Calculated properties

formula; space group; system; method; remark; result
α-cristobalite SiO2(101) surface with 2.4 OSi(CH3)3 and 2.4 OH groups per nm²; -; "C atom (in a molecule with no bond to the surface; bonded to 2 H, N and C) of intact adsorbed BuNH2, coverage 0.61 per nm²"; r2SCAN+rVV10; one of several forms of this termination; "r(C-H) 1.09 Å; r(C-N) 1.47 Å; C–C bond length 1.52 Å; z coordinate relative to the highest non-hydrogen atom of the slab without adsorbate -0.5 Å"
clean Ir(111); -; band of the symmetric N-C stretch of CH3 bonded to N (one mode per cell) at the reacting site after the step SiMe3* → SiMe2* + Me* (earlier: SiMe3(NMe2) dissociates at its bond to NMe2), 1.0 nm² cell; rev-vdW-DF2; "not checked against measurements; the product may have lower forms"; infrared intensity per cell for polarization perpendicular to the surface 3.6 km/mol
wurtzite GaN; P63mc; Be on Ga's site next to Sc on Ga's site, charge 0, Cs symmetry, local vibrational mode: the 5th highest of 5, in a phonon gap; r2SCAN; its lab check passed, but had no case like this; "harmonic frequency 449 cm^-1; harmonic wavenumber after ¹⁴N → ¹⁵N isotope substitution at an N site 1.67 Å from the defect Be atom 445 cm^-1"
BN; F-43m; Sc on B's site next to a vacancy of B, in the lowest form on its migration path; PBEsol; not checked against measurements; "defect relaxation volume in charge state -3 at EF = E_VBM 15.3 Å3; trace of the relaxation volume tensor for q = -3, EF at the CBM 13.9 Å3"
single oxygen vacancy near the interface between (100)-oriented orthorhombic HfO2 and the amorphous SiO2 beneath it; -; 5.7 Å into the orthorhombic HfO2 from interface 2, at a site bonded to 3 Hf; HSE06; "one site in one model; a nearby site is lower; a lower state of another sort isn't counted; this method missed its lab check"; effective electron correlation energy, U_eff, of the defect in charge state +1 0.40 eV
monoclinic HfO2; P21/c; Al on Hf's site next to Al on Hf's site, charge -1, spin 1/2, about C1 symmetry, nucleus: Hf with 7 O at 2.02 to 2.32 Å, 2.18 Å from the atom with the most spin; PBEsol on HSE06 geometries; this charge is never the stable one; spin density integrated over the atom's Voronoi cell -0.003 electrons
amorphous Ga-Zn oxide (Ga:Zn = 1:2); -; O atom (bonded to 1 Ga and 2 Zn at 1.84 to 1.94 Å) (the higher in coupling of 2 such), defect-free, quenched sample 5; r2SCAN with semicore states; "such values missed their lab check; a learned potential made the glass"; ¹⁷O quadrupole coupling C_Q (eQV_zz/h) 5.36 MHz
theta-Al2O3 (010) slab model (space group C2/m, 12 cation layers, no substrate); -; indexed on a 11.8 × 2.9 × 5.6 Å cell, bare; r2SCAN+rVV10; "not checked against measurements; the k-mesh can miss a band edge"; electron affinity from the bulk CBM, averaged over both surfaces 2.93 eV
W_6 cluster on the bare (0001) surface of hexagonal La2O3; -; lowest heaped or upright form; r2SCAN+rVV10; -; "smallest W-W separation within the cluster 2.39 Å; shortest adsorbate–O(surface) distance 2.02 Å; net Bader charge of the cluster 0.35 e; net spin magnetisation of the cluster by Hirshfeld partitioning 1.5 μB; energy to detach the cluster from the support with its shape held frozen (positive if bound) 7.45 eV"
vacuum-separated Hf0.5Zr0.5O2 (211) slab containing 5 cation planes and constructed from the antipolar orthorhombic structure (space group Pbca); -; indexed on a 10.0 × 5.2 × 5.1 Å cell, Hf and Zr in alternate planes, with 4 × (O replaced by NH) on each face per 90 Å² cell; r2SCAN on r2SCAN+rVV10 geometries; "not checked against measurements; sensitive to the arrangement of H"; size of the vacuum-level shift from one face to the other 0.04 eV
amorphous InGaZnO_x (In/Ga/Zn molar ratio 1/1/4); -; "O atom (bonded to 1 Ga and 3 Zn; 2.47 Å from the defect) at an O vacancy holding two H (charge +2; as one H on metal and a hydroxyl; the missing O was bonded to 2 In and 2 Zn; nearest metals In at 1.9 Å, Zn at 2.1 Å, Zn at 2.2 Å, Ga at 3.1 Å and In at 3.2 Å)"; HSE06 on r2SCAN geometries; "such values missed their lab check; a learned potential made the glass"; ¹⁷O quadrupole coupling C_Q (eQV_zz/h) 3.09 MHz
Pca2_1 Hf0.5Zr0.5O2(001) ferroelectric capacitor with RuAl(110) top and bottom electrodes in short circuit; -; 8 cation planes thick, ordered alloy, CsCl-type RuAl strained to fit the film, abrupt single-domain model, polarization counted from cubic fluorite, with 1/2 O removed for each outermost cation at its top interface, polarized toward the top interface; r2SCAN+rVV10; not checked against measurements; electron barrier shift ΔΦe at the upper interface (nonstoichiometric minus stoichiometric) -0.04 eV
clean GaP(110); -; "reaction GeH4(g) → GeH3* + H* (dissociative adsorption; GeH3 goes to the Ga atom and H to the P atom) at two bonded surface atoms (bare Ga and bare P), 1.25 nm² cell"; r2SCAN+rVV10; charges from the smooth valence density; "atoms-in-molecules (Bader) charge on the reacting phosphorus in the activated complex -0.68 e; atoms-in-molecules (Bader) charge on the reacting gallium in the activated complex 0.77 e; atoms-in-molecules (Bader) charge on the reacting germanium in the activated complex 0.88 e; atoms-in-molecules (Bader) charge on the reacting hydrogen in the activated complex -0.15 e"
(001)-oriented monoclinic ZrO2 after surface hydroxylation (7.5 × 10¹⁴ OH/cm² in bridging sites); -; "C atom (in C4H10AlO; bonded to H, O and 2 C) of the adsorbed product of the step O-H* + AlMe2(OiPr) → O-AlMe(OiPr)* + CH4, coverage 0.93 per nm²"; PBEsol ΔSCF on r2SCAN+rVV10 geometries; "not checked against measurements; the product may have lower forms"; ΔBE(C 1s) vs. C bonded to H, O and 2 C in AlMe2(OiPr)(g) -0.96 eV
zinc blende GaAs; -; As–O complex (As_Ga–O_As), charge 0, spin 1/2, about C3v symmetry, nucleus: O with 3 Ga at 1.98 Å, part of the defect, 3.11 Å from the atom with the most spin; HSE06; "this charge is never the stable one; the cell is far too small for this state"; local p-channel spin population (PAW-sphere projection) -0.005 electrons
Mo3Si; Pm-3n, No. 223; one B atom captured by the Si monovacancy; r2SCAN; not checked against measurements; "log₁₀ cv for 50% B trapping at 100 °C (cv in vacancies per host atom) -71.8; log₁₀ cv for 50% B trapping at 400 °C (cv in vacancies per host atom) -39.9; log₁₀ cv for 50% B trapping at 800 °C (cv in vacancies per host atom) -25.2"